Computed values

Crystal & Symmetry & Functional & Result \\
\hline
Ca$_{6}$Cu$_{2}$Sn$_{7}$ & C2/m & r2SCAN & elastic constant (C44) 35.0 GPa; elastic constant (C55) 34.8 GPa; elastic constant (C66) 27.4 GPa; elastic constant (C15) 2.9 GPa; elastic constant (C25) -2.9 GPa; elastic constant (C35) 1.2 GPa \\
LuCrO$_{4}$Cl & C2/m & HSE06 & calculated least direct gap 2.72 eV; calculated band gap with spin-orbit coupling 2.39 eV \\